Simulation summary

| Crystal | Space group | Case | Method | Remark | ¹⁸¹Ta hyperfine matrix eigenvalue with the smallest absolute value [MHz] | ¹⁸¹Ta hyperfine matrix eigenvalue with the middle absolute value [MHz] | Principal ¹⁸¹Ta hyperfine coupling constant (largest in magnitude) [MHz] |
|---|---|---|---|---|---|---|---|
| HfZrO4 | Pc | Al on Hf's site next to Ta on Hf's site, polar orthorhombic phase, Hf and Zr in alternate (001) planes, charge -1, spin 1/2, about C1 symmetry, nucleus: Ta with 7 O at 1.97 to 2.34 Å, part of the defect and with the most spin | HSE06 | transition-metal guests' couplings missed their lab check; much of the isotropic part may be the PAW potential's error; the PAW potential made test molecules' isotropic parts too large; the orbital term is left out, and may be large; the isotropic part lacks core polarization; in a test radical the isotropic part was over 25% off the all-electron value | -379 | -412 | -623 |
| corundum (aluminium oxide) | - | tantalum incorporated on the aluminum sublattice, charge 0, spin 1, about C3 symmetry, nucleus: Ta with 6 O at 2.04 to 2.12 Å, part of the defect and with the most spin | HSE06 | transition-metal guests' couplings missed their lab check; much of the isotropic part may be the PAW potential's error; the PAW potential made test molecules' isotropic parts too large; the orbital term is left out, and may be large; the isotropic part lacks core polarization; in a test radical the isotropic part was over 25% off the all-electron value | -453 | -453 | -548 |